At the r2SCAN+U level, V<sub>3</sub>FeZn<sub>2</sub>O<sub>8</sub> [R-3m] shows an effective DOS N<sub>v</sub> (T = 300 K) of 6.3e+20 cm^-3, an E(VB) − E(VB−1) in the spin channel of the valence-band maximum of 0.25 eV and an energy distance to the opposite-spin VBM of 1.34 eV. According to r2SCAN, Cs<sub>2</sub>Ca<sub>3</sub>S<sub>4</sub>O<sub>16</sub> [P2<sub>1</sub>/c] has an electron effective mass m* of 0.55 m0. According to r2SCAN, KLuTa6Cl18 [R3] has a V<sub>zz</sub> at the K nucleus of -0.048 ×10²¹ V/m², an EFG asymmetry (K) of 0.00, a magnitude of e²qQ/h at the K site of 0.070 MHz, a highest nuclear quadrupole resonance frequency of potassium of 0.035 MHz, a V<sub>zz</sub> at the Lu nucleus of -1.35 ×10²¹ V/m² and an EFG asymmetry (Lu) of 0.00. At the r2SCAN level, Zr<sub>3</sub>CSb [Cmcm] shows a partial DOS of Zr 4d states at E<sub>F</sub> per eV and Zr atom of 0.64, a partial DOS of C 2p states at E<sub>F</sub> per eV and C atom of 0.079, a partial DOS of Sb 5s states at E<sub>F</sub> per eV and Sb atom of 0.009 and a partial DOS of Sb 5p states at E<sub>F</sub> per eV and Sb atom of 0.093. At the r2SCAN level, Gd<sub>5</sub>La<sub>3</sub>O<sub>12</sub> [I2<sub>1</sub>2<sub>1</sub>2<sub>1</sub>] shows a formation energy per atom of -3.69 eV/atom. According to r2SCAN, PdNi<sub>3</sub>La<sub>2</sub>P<sub>4</sub> [P-4m2] has a CIELAB lightness L* of 73, a colour parameter a* of 4, a b* of 0.00 and a chroma C* of 4. At the r2SCAN+rVV10 level, PtY<sub>7</sub>Br<sub>12</sub> [R-3] shows an effective mass of holes in the a–b plane of 2.5 m0 and a m<sub>h</sub>* along c of 1.2 m0. At the r2SCAN level, Co<sub>6</sub>LaGe<sub>4</sub> [P-6m2] shows an average net Bader charge per La atom of 1.44 e, an average net Bader charge per Co atom of -0.06 e and an average net Bader charge per Ge atom of -0.27 e. At the r2SCAN level, Mg14InBi [P-6m2] shows an average net Bader charge per In atom of -3.04 e and an average net Bader charge per Bi atom of -2.59 e. According to r2SCAN, GaTi<sub>2</sub>Zr [P4/mmm] has an absorption cross section per particle volume (C<sub>abs</sub>/V) for a small sphere immersed in water, 400 to 700 nm of 14 μm²/μm³ and an absorption cross section per particle volume (C<sub>abs</sub>/V) for a small sphere immersed in water, 700 to 1350 nm of 4.8 μm²/μm³. According to r2SCAN, RhNdSi<sub>2</sub> [Cmcm] has a bulk elastic modulus of 127 GPa. At the r2SCAN level, Ga<sub>3</sub>IrY<sub>3</sub>Si<sub>2</sub> [P-62m] shows a ρλ along the worst axis of 39.1 ×10⁻¹⁶ Ω m².